When a neutral Ge vacancy (site 1 of 2) in 4H-Ge (P63/mmc) (32-atom cell) is calculated with GGA-PBE, the avg. 1NN radial relaxation around the defect (+ outward, − inward) is -0.240 Å and the largest displacement of a host atom is 0.394 Å.
We ran GGA-PBEsol on a neutral missing silicon atom (site 1 of 2) in Pd$_6$Si$_2$Ge (P3) (27-atom cell) and found that its avg. 1NN radial relaxation around the defect (+ outward, − inward) is 0.051 Å and its largest displacement of a host atom is 0.284 Å.